We ran r2SCAN on an O vacancy near the interface of amorphous SiO2 on amorphous InGaZnO4 (model 2) (4.2 Å into the amorphous InGaZnO4 from interface 1, at a site bonded to 3 Ga) (remark: one site in one model; one charge is only metastable; the glass itself may hold the carrier; includes a wider rearrangement of the stack; not converged with the cell's size; a lower structure may be missing; the same calculation in HSE06 missed its lab check) and found that its transition level above valence band of amorphous InGaZnO4 (+2/+1) is 2.40 eV and its transition level above valence band of amorphous InGaZnO4 (+2/0) is 1.83 eV.
We ran HISS on an O vacancy with added N near the interface of amorphous Al2O3 on amorphous InGaZnO4 (1.6 Å into the amorphous InGaZnO4 from interface 2) (remark: one site in one model; a metastable level in HSE06; includes a wider rearrangement of the stack; the same calculation in HSE06 missed its lab check) and found that its transition level above valence band of amorphous InGaZnO4 (+2/+1) is 2.07 eV.